Calculated properties

PBE0 predicts that TiV₂O₄ in Fd3̄m has a magnetic moment of 0.00 μB/atom.
G0W0@HSE06 predicts that TaVO₄ in I4₁md has a spin-conserving Eg^dir (G0W0/HSE06) of 3.16 eV, a CBM spin splitting ΔE_CBM (G₀W₀/HSE06) of 0.30 eV, a QP energy gap Eg from HSE06-based G0W0 of 3.12 eV and a VBM exchange splitting ΔEex (G₀W₀/HSE06) of 1.76 eV.
derived from diffusion Monte Carlo on cohesion (with LDA's fixed nodes) and from the RPA on formation and cohesion (on r2SCAN's orbitals) predicts that Mg6Se5S in C2/m has a cohesive-energy deficit in the random-phase approximation (RPA) of 0.15 eV/atom.
the RPA on the bulk modulus (on r2SCAN's orbitals) gives In7Te in Fm-3m a bulk modulus K calculated within the RPA of 39.1 GPa.
derived from DFT (r2SCAN) gives Y₃In₅O₁₂ in Ia3̄d a r2SCAN mean-field band gap underlying one-shot GW of 2.50 eV.
hybrid DFT (HSE06) predicts that Na₂MnSnS₄ in I4̄ has a mean atomic volume of 26.0 A^3/atom.
derived from ABINIT (r2SCAN) and from the RPA on formation and cohesion (on r2SCAN's orbitals) predicts that HfNb₃ in Immm has a RPA–DFT formation energy discrepancy of 0.006 eV/atom.
r2SCANh gives CdZn₂O₃ in Cc a computed band gap of 1.39 eV.
DFT (r2SCAN) predicts that UZrC₂ in R3̄m has a D_calc of 10.25 g/cm^3, a decomposition energy (negative if stable) of 10 meV per atom, a cohesive energy of the solid of 7.23 eV/atom and a D(EF) of 0.55 per eV per atom.
DFT (PBEsol) gives Fe₃Sn₂ in R3̄m a shear modulus G of 65 GPa and a Young's modulus of 164 GPa.
hybrid DFT (HSE06) gives CaSiO₃ in P2₁/c a computed direct gap Eg^dir of 6.75 eV.
hybrid DFT (HSE06) gives BaSr₂Br₆ in P3̄1m a computed band gap of 5.71 eV.
PBEsol+DMFT at 600 K, paramagnetic gives BaEr₂CoO₅ in Immm (remark: 4f moments left out; 4f levels left out) a largest unscreened (instantaneous) local moment along one axis within DMFT of 2.86 μ_B, a largest dynamically screened local magnetic moment along a single axis in the paramagnetic phase (DMFT) of 2.82 μ_B and a paramagnetic DFT+DMFT gap of 2.27 eV.
PBEsol+DMFT at 600 K with a fixed double counting, paramagnetic gives VCoIr in P6₃/mmc a paramagnetic DMFT band gap of 0.0 eV, a DMFT mass renormalization of 1.27, a Sommerfeld coefficient γ per formula unit from DMFT of 6.2 mJ/(mol K²), a largest unscreened (instantaneous) local moment along one axis within DMFT of 1.84 μ_B and a largest dynamically screened local magnetic moment along a single axis in the paramagnetic phase (DMFT) of 0.19 μ_B.
diffusion Monte Carlo on cohesion (with LDA's fixed nodes, against r2SCAN) predicts that Sc2TeO6 in P321 has a DMC correction to the cohesive energy of -0.12 eV/atom.
G0W0@HSE06 predicts that ordered Ga₀.₅Al₀.₅Sb in R3m has a min. Eg^dir (G0W0, HSE06 start) of 1.30 eV and a difference between the lowest direct and fundamental band gaps (E_dir − Eg) from G₀W₀ on top of HSE06 of 0.00 eV.